Simulation summary

## Sn in Cmcm, -1.5% biaxial strain in the (001) plane
r2SCAN+D3(BJ) results
energy relative to the unstrained cell: 4.891 meV/atom
mean in-plane stress, positive in tension: -1.406 GPa

## Co2PtPd in P4/mmm, tetragonal, +0.5% [001] uniaxial strain
LDA results
volume: 12.5 Å³ per atom

## Mg2Y6N in Fm-3m, cubic, under biaxial strain of -0.8% in the (001) plane
r²SCAN results
volume: 26.6 Å³ per atom

## CNH6F in R3m, rhombohedral
HSE06+D3 results
calculated smallest direct gap: 8.477 eV
hole mass (harmonic mean over directions): 3.174 m_e

## UPt in Cmcm, orthorhombic, under biaxial strain of +2.4% in the (001) plane
GGA-PBEsol results
calculated band gap: 0.00 eV
experiment: unstrained UPt (phase not stated): band gap = 0 eV (a metal, no gap)

## Hf4WS4Se6 in P3m1, trigonal
rev-vdW-DF2 results
energy of formation: -1.26 eV per atom

## AlMo3 in Immm, orthorhombic
MS1 results
volume: 15.3 Å³ per atom

## BaNiCu2 in R-3m, rhombohedral
HSE results
volume: 21.1 Å³ per atom

## Mg2HfPO6 in R3, rhombohedral
r²SCAN results
density: 5.156 g/cm³
mean distance to the nearest neighbour: 1.804 Å
lattice constant a: 5.159 Å
lattice constant c: 14.84 Å
mean distance from the P site to its 6 nearest neighbours: 2.116 Å

## MgMo5Se8 in F-43m, cubic
LDA results
remark: doubtful: the gap is so narrow that the bands may be crossed or inverted
calculated band gap: 0.07 eV

## MoBiF6 in R-3, rhombohedral
GGA-PBEsol results
energy of formation: -2.26 eV per atom

## Ta2InSe2S2 in Cc, monoclinic, Cc site ordering, fraction of unlike pairs = 57%
PET-OMat-S (machine-learned potential) results
energy of formation: -0.86 eV per atom

## CaAl2Te4 in I422, tetragonal, under biaxial strain of +1% in the (110) plane
CAM-B3LYP results
calculated band gap: 4.66 eV

## Ni5CuIn9 in P31m
PET-OMat-S (machine-learned potential) results
shear modulus (Hill average): 42.53 GPa
Young's modulus (Hill average): 109.7 GPa
elastic constant C11: 132.1 GPa
elastic constant C12: 64.26 GPa
elastic constant C13: 52.61 GPa
elastic constant C33: 182.7 GPa

## Mg2TiAu2Ga2 in R-3m, rhombohedral
SCAN+rVV10 results
volume: 17.3 Å³ per atom

## ordered Ga0.75Al0.25P0.625Sb0.375 in R3m, rhombohedral, under biaxial strain of -1.6% in the (11-20) plane
r²SCAN results
lattice constant a: 4.004 Å
lattice constant c: 78.32 Å
density: 4.488 g/cm³
mean distance to the nearest neighbour: 2.389 Å
shortest distance from P to its first shell of neighbours: 2.325 Å
longest distance from P to its first shell of neighbours: 2.439 Å